When NF₃ on Si(110) terminated by one H atom per surface Si atom (coverage 0.80 per nm², intact) is calculated with r2SCAN+rVV10 (remark: at best metastable, as a reacted form is lower in r2SCAN+rVV10), the surface preparation energy (distortion to the adsorption geometry) is 0.00 eV, the energy cost of distorting the adsorbate from its free geometry to its adsorbed geometry is 0.00 eV, the interaction energy of the deformed adsorbate and surface is -0.15 eV, the E_ads,nl (nonlocal dispersion part of the adsorption energy) is -0.10 eV, the change in zero-point energy upon adsorption is 0.01 eV and the harmonic wavenumber of the highest-frequency adsorbate mode is 1039 cm-1. We ran r2SCAN+rVV10 on SiHCl₃ adsorbate on the clean (110) face of rutile-structured TiO₂ (coverage 0.87 per nm², intact) (remark: at best metastable, as a reacted form is lower in r2SCAN+rVV10) and found that its surface preparation energy (distortion to the adsorption geometry) is 0.06 eV, its energy cost of distorting the adsorbate from its free geometry to its adsorbed geometry is 0.03 eV, its interaction energy of the deformed adsorbate and surface is -0.91 eV, its E_ads,nl (nonlocal dispersion part of the adsorption energy) is -0.40 eV, its change in zero-point energy upon adsorption is 0.02 eV and its harmonic wavenumber of the highest-frequency adsorbate mode is 2358 cm-1.